Calculated properties

Task: estimate the GGA-PBEsol result for indium at the tin position in Ruddlesden–Popper Ba3O7Sn2 (substituted fraction x = 1/4).
Answer: substitutional energy 2.36 eV

Task: estimate the r²SCAN result for orthorhombic C2Ge3Si4Sn (Imm2).
Answer: atomic volume 17.3 Å3/atom

Q: What does LDA give for a (110) slab of CdO (thickness ≈ 11 Å, Mg substituted for the outermost Cd)?
A: The calculated bandgap is 0.59 eV.

Task: estimate the LDA result for gold at the platinum position in cubic Fe3Pt (Pm-3n) (substituted fraction x = 1/8).
Answer: electronic density of states near the Fermi level (within about 0.4 eV) 1.097 states/eV per atom, spin polarisation of the electronic states near the Fermi level -34.61 %, net spin magnetisation per cell 64.76 Bohr magnetons and max. atomic spin moment ms 2.555 Bohr magnetons

Q: What does r²SCAN give for hexagonal FeNi6Pt (P-6m2)?
A: The electronic density of states near the Fermi level (within about 0.4 eV) is 1.021 states/eV per atom, the spin polarisation of the electronic states near the Fermi level is -69.92 % and the max. atomic spin moment ms is 3.192 Bohr magnetons.

Q: What does GGA-PBEsol give for a (1 0 1)-oriented surface of tetragonal Cl4Cs2I2Te (I4/mmm) (6.3 Å slab)?
A: The CBM depth below vacuum is 3.57 eV.

Q: What does LDA give for a (1 0 0)-oriented surface of tetragonal Cu2HfSi2 (I4/mmm) (7.4 Å slab)?
A: The electronic density of states near the Fermi level (within about 0.2 eV) is 0.529 states/eV per atom.

Q: What does GGA-PBEsol give for tetragonal Br4Cs2F2Ge (I4/mmm)?
A: The atomic volume is 31.5 Å3/atom.

Q: What does GGA-PBEsol give for a (001) slab of Ag2Ba3Sn2 (~8 Å thick, indexed on the ordered crystal's axes, outermost Sn replaced by Si)?
A: The electronic density of states near the Fermi level (within about 0.2 eV) is 0.687 states/eV per atom.

Q: What does HSE give for a (11-20)-oriented surface of rhombohedral KP3Zn4 (R-3m) (8.0 Å slab)?
A: The E_vac − E_VBM is 4.66 eV.

Q: What does HSE give for a (10-10) slab of Cd2Pr (thickness ≈ 9 Å, Pb substituted for the outermost Cd)?
A: The calculated bandgap is 0.00 eV.

Task: estimate the PET-OMat-S (machine-learned potential) result for Bi substituting for Te (next to 1 Hg and 3 Zn) in BeHg3Zn2Te6 (Cm) (1 in 18).
Answer: substitutional energy 1.51 eV

Q: What does MACE-MPA-0 (machine-learned potential) give for zinc at the aluminum position (11-fold site) in trigonal Al3Pt2 (P-3m1) (substituted fraction x = 1/27)?
A: The substitutional energy is 0.86 eV.

Task: estimate the r²SCAN result for a neutral Ba vacancy in BaTiH4 (R-3m) (42-atom cell) (remark: doubtful: the cells may differ in a second way, such as a distortion that only some of them made, so their differences needn't come from the stated change).
Answer: average outward breathing displacement of the defect's nearest neighbours -0.189 Å and displacement d_max of the most displaced host atom 1.172 Å

Experiment gives LaFeO3 (orthorhombic perovskite, Pnma) a saturation moment per atom of 0.0088 μB (single crystal, in a saturating field, weak ferromagnetic moment of canted antiferromagnet, bulk).
Task: estimate the HSE result for rhombohedral LaFeO3 (R-3c).
Answer: total magnetic moment per atom 1.00 μB per atom

Task: estimate the r2SCAN+rVV10 result for the neutral lithium interstitial in orthorhombic CdPb5S3Se3 (Pmm2) (24 atoms/cell).
Answer: calculated largest gap near EF 0.549 eV and calculated electronic gap between occupied and empty levels 0.000 eV